DFT results

Compound	Space group	Theory	Remark	Result	experiment
orthorhombic Y3Ni3Zn	Cmcm, No. 63	DFT-r2SCAN	-	electric field gradient V_zz at Zn 8.52 ×10²¹ V/m²; EFG asymmetry parameter η at the Zn site 0.48; abs(C_Q) for Zn 25.1 MHz; Zn NQR frequency ν_NQR (highest line) 7.23 MHz	-
orthorhombic Zr4NiRu3	Pmmm, No. 47	DFT-r2SCAN	-	zirconium 4d density of states at the Fermi energy per eV per zirconium atom 0.34; nickel 3d density of states at the Fermi energy per eV per nickel atom 0.42; ruthenium 4d density of states at the Fermi energy per eV per ruthenium atom 0.20	-
monoclinic La8Co3Au2	C2/m, No. 12	DFT-r2SCAN	-	ΔE_f -0.2 eV per atom	-
monoclinic BaBiSe3	C2/m, No. 12	r2SCAN+rVV10	elastically unstable	calculated density 5.76 g/cm3	-
orthorhombic Ba3InAlSi2	Imm2, No. 44	DFT-r2SCAN	-	interband part of Im ε(ω) at a photon energy of 3 eV 14; interband part of Im ε(ω) at a photon energy of 5 eV 5.7	-
monoclinic ScNpBr6	C2/m, No. 12	r2SCAN+rVV10	-	effective mass of electrons at an angle of 2° to [101] 0.61 m_0; electron effective mass m_e* along the b direction 1.9 m_0; conduction-band effective mass along the [10−1] axis 7.2 m_0	-
tetragonal La2Rh3PtP4	P-4m2, No. 115	DFT-r2SCAN	-	second-order elastic constant C11 244 GPa; second-order elastic constant C12 102 GPa; second-order elastic constant C13 123 GPa; second-order elastic constant C33 241 GPa; second-order elastic constant C44 85.7 GPa; second-order elastic constant C66 37.8 GPa	-
CaTiIr2Al	I-4m2	DFT-r2SCAN	-	electric field gradient V_zz at Ca 2.63 ×10²¹ V/m²; EFG asymmetry parameter η at the Ca site 0.00; abs(C_Q) for Ca 2.60 MHz; Ca NQR frequency ν_NQR (highest line) 0.557 MHz; electric field gradient V_zz at Ti 1.95 ×10²¹ V/m²; EFG asymmetry parameter η at the Ti site 0.00	-
orthorhombic CuCr2PuO8	Cmmm, No. 65	r2SCAN+U	-	mean Cu Bader volume 8.1 Å^3; mean Cr Bader volume 7.1 Å^3; mean Pu Bader volume 13.7 Å^3; mean O Bader volume 11.8 Å^3	-
hexagonal HfFe6Sn6	P6/mmm, No. 191	DFT-r2SCAN	-	D(E_F) with spin-orbit interaction 0.25 per eV per atom	-
B2 GdZn	-	DFT-r2SCAN	-	minimum Gd–Zn interatomic distance 3.10 Å	-
SrLaNi2Sb2	P-3m1	DFT-r2SCAN	-	ΔE_f -0.9 eV per atom	-
cubic LaPd4Si12	Im-3, No. 204	DFT-r2SCAN	-	Bader partial charge averaged over La sites 1.60 e; Bader partial charge averaged over Pd sites -1.10 e; Bader partial charge averaged over Si sites 0.23 e	-
rhombohedral BaZr4Se8	R-3m, No. 166	r2SCAN+rVV10	-	5p-projected electron count per Ba site in the occupied bands 6.0; barium 5p band centre (filled states only, Fermi level at zero) -14.14 eV; 4d-projected electron count per Zr site in the occupied bands 2.8; 4p-projected electron count per Se site in the occupied bands 4.6; selenium 4p band centre (filled states only, Fermi level at zero) -3.66 eV	-
wollastonite (calcium metasilicate)	P-1, No. 2	DFT-r2SCAN	-	B/G 2.02; longitudinal elastic wave velocity (v_l) 7.65 km/s; transverse speed of sound 4.18 km/s; v_m 4.66 km/s; Debye characteristic temperature 586 K; amorphous limit of the lattice thermal conductivity 1.6 W/(m·K)	longitudinal speed of sound = 7.48 km/s (wollastonite), transverse speed of sound = 4.26 km/s (wollastonite), Debye temperature = 594 K (wollastonite, from elastic constants)
orthorhombic CaCuScSeS2	Cmcm, No. 63	DFT-r2SCAN	-	hole effective mass along the a axis 0.43 m_0; hole effective mass along the c axis 0.88 m_0; hole effective mass along [010] 9.3 m_0	-